Calculated properties

When Ba3Pt in Cmmm is calculated with r2SCAN+rVV10, the plasma frequency is 2.34 eV, the rms Fermi velocity is 3.79 ×10⁵ m/s, the resistivity times mean free path is 35.4 ×10⁻¹⁶ Ω m², the lowest plasma frequency is 1.59 eV, the highest plasma frequency is 2.89 eV and the resistivity times mean free path along best axis is 23.3 ×10⁻¹⁶ Ω m².

We ran r2SCAN+rVV10 on Ba6IrN in C2/m and found that its plasma frequency is 1.22 eV, its rms Fermi velocity is 2.14 ×10⁵ m/s, its resistivity times mean free path is 75.9 ×10⁻¹⁶ Ω m², its lowest plasma frequency is 0.84 eV, its highest plasma frequency is 1.51 eV and its resistivity times mean free path along best axis is 53.3 ×10⁻¹⁶ Ω m².

We ran DFT-r2SCAN on RuLa$_{2}$Ba in R-3m, rhombohedral and found that its plasma frequency is 2.00 eV, its rms Fermi velocity is 3.08 ×10⁵ m/s, its resistivity times mean free path is 40.8 ×10⁻¹⁶ Ω m², its lowest plasma frequency is 1.91 eV, its highest plasma frequency is 2.15 eV and its resistivity times mean free path along best axis is 33.0 ×10⁻¹⁶ Ω m².

We ran DFT-r2SCAN on AgCaSr$_{2}$ in P4mm, tetragonal and found that its plasma frequency is 2.84 eV, its rms Fermi velocity is 5.10 ×10⁵ m/s, its resistivity times mean free path is 34.1 ×10⁻¹⁶ Ω m², its lowest plasma frequency is 1.71 eV, its highest plasma frequency is 3.26 eV and its resistivity times mean free path along best axis is 27.1 ×10⁻¹⁶ Ω m².

We ran r2SCAN+rVV10 on Ba4AgAu in C2/c and found that its plasma frequency is 1.68 eV, its rms Fermi velocity is 2.52 ×10⁵ m/s, its resistivity times mean free path is 48.2 ×10⁻¹⁶ Ω m², its lowest plasma frequency is 1.53 eV, its highest plasma frequency is 1.77 eV and its resistivity times mean free path along best axis is 43.1 ×10⁻¹⁶ Ω m².

We ran r2SCAN+rVV10 on ZnNi$_{2}$Ba$_{2}$ in C2/m, monoclinic and found that its plasma frequency is 2.96 eV, its rms Fermi velocity is 3.39 ×10⁵ m/s, its resistivity times mean free path is 20.9 ×10⁻¹⁶ Ω m², its lowest plasma frequency is 1.60 eV, its highest plasma frequency is 3.48 eV and its resistivity times mean free path along best axis is 15.9 ×10⁻¹⁶ Ω m².

We ran r2SCAN+rVV10 on La$_{3}$PN in P2$_{1}$/m, monoclinic and found that its plasma frequency is 1.17 eV, its rms Fermi velocity is 2.01 ×10⁵ m/s, its resistivity times mean free path is 78.3 ×10⁻¹⁶ Ω m², its lowest plasma frequency is 0.70 eV, its highest plasma frequency is 1.35 eV and its resistivity times mean free path along best axis is 54.4 ×10⁻¹⁶ Ω m².

We ran DFT-r2SCAN on AlGaSr$_{6}$ in I4/mmm, tetragonal and found that its plasma frequency is 2.46 eV, its rms Fermi velocity is 5.46 ×10⁵ m/s, its resistivity times mean free path is 48.5 ×10⁻¹⁶ Ω m², its lowest plasma frequency is 0.54 eV, its highest plasma frequency is 2.99 eV and its resistivity times mean free path along best axis is 33.4 ×10⁻¹⁶ Ω m².

We ran DFT-r2SCAN on CeFe2H6 in P6/mmm and found that its plasma frequency is 1.19 eV, its rms Fermi velocity is 2.13 ×10⁵ m/s, its resistivity times mean free path is 82.3 ×10⁻¹⁶ Ω m², its lowest plasma frequency is 0.34 eV, its highest plasma frequency is 1.43 eV and its resistivity times mean free path along best axis is 58.2 ×10⁻¹⁶ Ω m².

We ran DFT-r2SCAN on Pd$_{6}$RhNi in P4/mmm, tetragonal and found that its plasma frequency is 4.93 eV, its rms Fermi velocity is 3.67 ×10⁵ m/s, its resistivity times mean free path is 10.0 ×10⁻¹⁶ Ω m², its lowest plasma frequency is 4.44 eV, its highest plasma frequency is 5.15 eV and its resistivity times mean free path along best axis is 8.93 ×10⁻¹⁶ Ω m².

We ran DFT-r2SCAN on CaCu5-type Co$_{5}$Gd and found that its plasma frequency is 4.14 eV, its rms Fermi velocity is 3.23 ×10⁵ m/s, its resistivity times mean free path is 12.0 ×10⁻¹⁶ Ω m², its lowest plasma frequency is 4.01 eV, its highest plasma frequency is 4.39 eV and its resistivity times mean free path along best axis is 12.0 ×10⁻¹⁶ Ω m².

When Ba3Sr in Cmcm is calculated with DFT-r2SCAN, the plasma frequency is 1.82 eV, the rms Fermi velocity is 2.97 ×10⁵ m/s, the resistivity times mean free path is 48.5 ×10⁻¹⁶ Ω m², the lowest plasma frequency is 1.21 eV, the highest plasma frequency is 2.63 eV and the resistivity times mean free path along best axis is 25.3 ×10⁻¹⁶ Ω m².